First-principles data

crystal & space group & method & elastic Debye temperature [K] \\
\hline
rhombohedral Rb₂AuCl & R-3m & PBEsol & 119.2 \\